NbMo$_5$W$_2$ [#115]
functional: r2SCAN
density of states N(E) averaged over approximately E$_F$ ± 0.4 eV: 0.601 states/eV per atom
maximum zone-centre vibrational frequency of the computational cell: 302.8 cm^-1

CdGa2Te4 [R-3m]
functional: r2SCAN
remark: doubtful: it includes the strain energy of another functional's geometry
ΔE$_f$: -0.38 eV/atom

MgAg2SiS4 [I-42m]
functional: PBEsol
bulk modulus K: 68 GPa

Ge$_2$SSe$_3$ [#5]
functional: PET-OMat-S (machine-learned potential)
lowest q = 0 optical phonon frequency ν$_{opt}$ (minus sign if imaginary): 45.30 cm^-1
directionally averaged lattice thermal conductivity κ$_L$ at room temperature: 2.594 W/(m K)
mean phonon thermal conductivity κ$_{ph}$ at room temperature, excluding phonon-isotope scattering: 2.651 W/(m K)

3R-NbS2 [R3m], +2.25% shear strain between [11-20] and [1-100]
functional: HSE06+D3(BJ)
density of states N(E) averaged over approximately E$_F$ ± 0.2 eV: 0.697 states/eV per atom
mean magnitude of the group velocity on the Fermi surface: 2.998 10⁵ m/s
total energy per atom referenced to zero strain: 1.942 meV per atom
shear component of the stress tensor: 1.565 GPa

LaAgSi [I41md], +2.4% biaxial strain in the (001) plane, other dimensions held
functional: PBEsol
remark: without LO-TO splitting
highest-frequency Γ mode without LO–TO splitting: 278 cm^-1

BiNbO$_4$ [#15], (001) in-plane biaxial strain of +2%, no out-of-plane cell relaxation
functional: PBEsol
total energy per atom referenced to zero strain: 9.009 meV per atom
mean in-plane stress σ$_∥$ (positive = tensile): 5.166 GPa

TiPdAu [#107], under biaxial strain of -1% in the (110) plane
functional: PET-OMAD-S (machine-learned potential)
total energy per atom referenced to zero strain: 3.668 meV per atom
mean in-plane stress σ$_∥$ (positive = tensile): -3.857 GPa

27R-SiC
functional: HSEsol
computed E$_g$ (direct): 4.157 eV
experimental value: SiC (3C, F-43m): smallest direct gap 6.0 eV (298 K)

CdMgSSe [#160]
functional: r²SCANh
computed E$_g$ (direct): 2.286 eV

NbCo$_2$B$_2$ [#139]
functional: r2SCAN
density of states N(E) averaged over approximately E$_F$ ± 0.2 eV: 0.547 states/eV per atom
direction-averaged ω$_p$: 5.441 eV
intraband plasma energy for polarisation parallel to the basal plane: 4.446 eV
free-carrier plasma energy in the c direction: 7.020 eV
ρ$_{0λ}$ averaged over transport directions: 7.953 10⁻¹⁶ Ω m²
bulk resistivity × MFP, basal plane: 10.48 10⁻¹⁶ Ω m²

VMoSi$_3$Ge [#8]
functional: HSE06
remark: without LO-TO splitting
highest-frequency Γ mode without LO–TO splitting: 413 cm^-1